Simulation summary

r2SCAN gives the (001) surface of Sc4ZrN5 (Immm) (ending in half a plane of ZrN over ScN) a surface energy per unit area of 2.18 J/m2. r2SCAN gives the Au$_2$Zr (101) surface (I4/mmm) (terminated by Au over Zr) a surface energy per unit area of 1.80 J/m2. r2SCAN predicts that the GaZr$_4$Si (100) surface (I422) (terminated by 2 Zr over GaSi) has a surface energy per unit area of 2.37 J/m2. When Ta (bcc, Im-3m) is measured, the mean surface energy is 2.8 J/m². r2SCAN predicts that the alpha-tantalum (211) surface (terminated by half a layer of Ta over Ta) has a surface energy per unit area of 2.86 J/m2. r2SCAN+U predicts that the (110) surface of TiTaO4 (I41md) (ending in 2 O over TiTa) has a surface energy per unit area of 1.26 J/m2. r2SCAN predicts that the GaTaNi$_2$ (111) surface (Fm-3m) (terminated by half a layer of Ga over Ni) has a surface energy per unit area of 2.10 J/m2. r2SCAN+rVV10 predicts that the Ca$_4$SrSe$_5$ (010) surface (C2/m) (terminated by Ca4SrSe5 over Ca4SrSe5) has a surface energy per unit area of 0.99 J/m2. r2SCAN gives the PtCaSi (201) surface (P2$_1$3) (terminated by Pt over Pt and Si) a surface energy per unit area of 1.23 J/m2. r2SCAN gives the GaPtNd (100) surface (Pnma) (terminated by Nd over Ga) a surface energy per unit area of 1.26 J/m2. r2SCAN predicts that the IrSr$_2$N$_2$ (110) surface (I4/mmm) (terminated by IrSr2N2 over IrSr2N2) has a surface energy per unit area of 0.55 J/m2. r2SCAN+rVV10 gives the (100) surface of sulvanite Cu3NbTe4 (P-43m) (ending in half a plane of Cu over 2 Te) a surface energy per unit area of 0.56 J/m2. r2SCAN predicts that the In$_2$GeS$_4$ (100) surface (Pnma) (terminated by S over Ge) has a surface energy per unit area of 0.29 J/m2. r2SCAN predicts that the Na$_2$PdN$_4$O$_{12}$ (100) surface (P2$_1$/c) (terminated by O over O and N) has a surface energy per unit area of 0.11 J/m2. r2SCAN+rVV10 predicts that the C$_{28}$H$_{26}$Mn$_2$N$_4$O$_{10}$ (011) surface (P-1) (terminated by H (out of CH) over 2 H (out of C$_3$H$_3$O), 2 H, half a layer of C, C$_3$HO (out of C$_3$H$_3$O), H, C (out of CH) and CHNO) has a surface energy per unit area of 0.17 J/m2. r2SCAN gives the Ni$_5$Si (131) surface (Cmmm) (terminated by Ni$_5$Si over Ni$_5$Si) a surface energy per unit area of 2.05 J/m2. r2SCAN gives the (0001) surface of Zr5C4N (R-3m) (ending in half a plane of N over Zr) a surface energy per unit area of 2.82 J/m2. r2SCAN predicts that the Zr$_3$O (10-10) surface (R32) (terminated by Zr$_3$O over Zr$_3$O) has a surface energy per unit area of 1.94 J/m2. r2SCAN gives the zinc titanium nitride (110) surface (I-42d) (terminated by ZnTiN$_2$ over ZnTiN$_2$) a surface energy per unit area of 1.83 J/m2. r2SCAN predicts that the PdRh$_2$Sc$_4$ (10-11) surface (R-3m) (terminated by Sc over Rh, Sc and Pd) has a surface energy per unit area of 1.63 J/m2. r2SCAN+rVV10 gives the (100) surface of Ag2HfTe3 (C2/m) (ending in Ag over Te) a surface energy per unit area of 0.40 J/m2. r2SCAN predicts that the Y$_4$BaS$_6$ (130) surface (Cmcm) (terminated by Ba (out of BaS) over S (out of BaS) and 2 S) has a surface energy per unit area of 0.59 J/m2. r2SCAN gives the pyrite-type zinc diselenide (100) surface (Pa-3) (terminated by Se over Zn) a surface energy per unit area of 0.23 J/m2. r2SCAN predicts that the barium nonahydridorhenate (11-24) surface (P6$_3$/mmc) (terminated by half a layer of H over H, half a layer of H, half a layer of H and BaReH) has a surface energy per unit area of 0.37 J/m2. r2SCAN predicts that the (10-10) surface of 4H-AlN (P63mc) (ending in AlN over Al2N2) has a surface energy per unit area of 2.83 J/m2.